Within PBEsol, Co3Fe (Pmmn) (pressurized to 7.5 GPa) is found to have a distance from Co to its farthest first-shell neighbor of 2.455 Å and a volumetric change of -3.312 %.
CoHf4Ru3 (Pmmm) (-0.5% equibiaxial strain in (001)) was studied in PBEsol, where its distance from Co to its farthest first-shell neighbor equals 2.744 Å and its perpendicular strain ε_⊥ along the (001) normal equals 0.469 %.
Within r2SCAN+rVV10, C16Co3CrNO14 (P21/m) (pressurized to 6 GPa) is found to have a distance from Co to its farthest first-shell neighbor of 1.867 Å and a volumetric change of -19.76 %.
Co3FePd3 (Imm2) (pressurized to 8 GPa) was studied in PBEsol, where its distance from Co to its farthest first-shell neighbor equals 2.837 Å and its volumetric change equals -3.430 %.